Simulation summary

[r²SCAN+rVV10] Tl3AsSe3 (thallium arsenic selenide) [R3m]: density = 7.63 g/cm³, energy above competing phases = -24 meV/atom, cohesive energy = 2.97 eV/atom [experimental value: density 7.83 g/cm³]